Calculated properties

We ran r²SCAN on Zr2VGe3Sb3 (space group P4/nmm) and found that its density is 7.57 g/cm³, its energy above competing phases is 46 meV/atom, its cohesive energy is 4.39 eV/atom and its states at Fermi level is 0.34 per eV per atom.

We ran PBEsol on Nb6O13 (space group C2/m) and found that its density is 4.98 g/cm³ and its states at Fermi level is 0.26 per eV per atom.